LuBi2O4I (space group P4/mmm) by HSE06 hybrid DFT → theoretical E_gap 2.4 eV
ScMgRuCu (space group F-43m) by r2SCAN meta-GGA → elastic shear modulus 49 GPa, modulus of elasticity in tension 129 GPa